the Sr-Mg-Au compound SrMg<sub>6</sub>Au<sub>4</sub> in P-6m2 was studied in MGGAC, where its density of states within about 0.4 eV of the Fermi energy equals 0.423 states/eV per atom.

A Ru-for-vanadium substitution in V-Co compound V<sub>3</sub>Co in Pm-3n (1 out of 24) was studied in LDA, where its density of states within about 0.4 eV of the Fermi energy equals 1.131 states/eV per atom.

Ga substituting for Au in AuCu2Zn in I4/mmm (1 in 8) was studied in r²SCAN, where its density of states within about 0.4 eV of the Fermi energy equals 0.283 states/eV per atom.

The (001) surface of Rb2SrSnTe4 in I-42m (11.9 Å film) was studied in HSE12s, where its electron affinity (EA) equals 3.92 eV.

A Hf-for-Zr substitution (next to 4 Co and 3 Ni) in Zr-Co-Ni compound Zr<sub>4</sub>CoNi<sub>3</sub> in Pmm2 (1 out of 16) was studied in PBEsol, where its density of states within about 0.4 eV of the Fermi energy equals 0.788 states/eV per atom.

Within r²SCAN, the (110) surface plane of Rh-Cu compound Rh<sub>5</sub>Cu in C2/m (13.6 Å thick) is found to have an E<sub>surf</sub> of 2.60 J/m^2.

Mg<sub>2</sub>Ir<sub>5</sub>B<sub>2</sub>Ge in P4/mbm was studied in PBEsol, where its density of states within about 0.4 eV of the Fermi energy equals 0.165 states/eV per atom.

A Br-for-S substitution (site 3 of 4) in TaReS<sub>4</sub> (tantalum rhenium sulfide) in P-1 (1 out of 24) was studied in r²SCAN, where its density of states within about 0.4 eV of the Fermi energy equals 0.239 states/eV per atom.

Within vdW-DF, the (100) surface of In2Al3P2As3 in C2 (13.6 Å film) is found to have a calculated lowest direct bandgap of 1.427 eV.

Within PBEsol, Y<sub>2</sub>PtAs<sub>2</sub> (yttrium platinum arsenide) in P6<sub>3</sub>mc is found to have a bulk modulus B of 94 GPa.

alpha-OsP4 in P21/c was studied in HSE06, where its shortest interatomic distance equals 2.167 Å.

Within vdW-DF, a Ge-for-In substitution in wolframite InTaO<sub>4</sub> in P2/c (1 out of 4) (remark: doubtful: it includes the strain energy of another functional's geometry) is found to have an energy of substitution of 2.05 eV.

A neutral Pd-on-Pt antisite defect in Sc-Pt-Pd compound Sc<sub>2</sub>PtPd in P4/mmm (cell size N<sub>atoms</sub> = 32) was studied in r²SCAN-L, where its density of states within about 0.4 eV of the Fermi energy equals 0.670 states/eV per atom.

the Mn-Fe-Co compound MnFe<sub>3</sub>Co<sub>3</sub> in R3m was studied in MACE-MPA-0 (machine-learned potential), where its lowest q = 0 optical phonon frequency ν<sub>opt</sub> (minus sign if imaginary) equals 46.63 1/cm.

Pb<sub>2</sub>FeNbO<sub>6</sub> (lead iron niobium oxide) in I4/mmm was studied in PBEsol (remark: not the ground state), where its density of states within about 0.4 eV of the Fermi energy equals 0.190 states/eV per atom, its spin polarization P close to the Fermi level equals 1.82 % and its largest local magnetic moment (spin contribution) equals 3.826 μB. Experimentally, PbFe0.5Nb0.5O3 (alloy, rhombohedral perovskite, R3) has an ordered moment of 2.55 μB (polycrystal, for Fe, 4.2 K, neutron diffraction).

Within r²SCAN, the (100) surface plane of K<sub>2</sub>PtSb<sub>2</sub> (potassium platinum antimonide) in Cmcm (10.3 Å thick) is found to have an E<sub>surf</sub> of 0.29 J/m^2.

Within PBEsol, Ta2MoMn in P4/mmm is found to have a bulk modulus B of 248 GPa.

A neutral Ge-on-Ni antisite defect (site 2 of 3) in Ru<sub>3</sub>Pd<sub>2</sub>Ni<sub>3</sub>Ge<sub>8</sub> (ruthenium palladium nickel germanide) in Pm (cell size N<sub>atoms</sub> = 32) was studied in LDA, where its density of states within about 0.4 eV of the Fermi energy equals 0.396 states/eV per atom.

Within PBEsol, a Ta-for-Nb substitution (site 1 of 2) in Nb<sub>3</sub>CN<sub>2</sub> in R32 (1 out of 24) is found to have a density of states within about 0.4 eV of the Fermi energy of 0.356 states/eV per atom.

Within PBEsol, Mg4Cu5Zn in P4/mmm is found to have a lowest q = 0 optical phonon frequency ν<sub>opt</sub> (minus sign if imaginary) of 71.68 1/cm.

Within MACE-MPA-0 (machine-learned potential), a Nb-for-Hf substitution (12-fold site) in Hf<sub>6</sub>GeAs<sub>2</sub> in P31m (1 out of 18) is found to have an energy of substitution of 0.09 eV.

A Pb-for-Pt substitution (site 1 of 2) in D0c Pt<sub>3</sub>Al (1 out of 24) was studied in r²SCAN+SOC (remark: doubtful: it includes the strain energy of another functional's geometry), where its energy of substitution equals 1.49 eV.

Within PBEsol, KNaNb2O6 in P4/mmm is found to have a volume of 12.4 Å³ per atom.

Within PBEsol, a neutral vacancy on the Ta sublattice (next to 4 Ru and 10 Ta) in Ta-Ru compound Ta<sub>2</sub>Ru in Cmcm (cell size N<sub>atoms</sub> = 36) is found to have a density of states within about 0.4 eV of the Fermi energy of 0.792 states/eV per atom.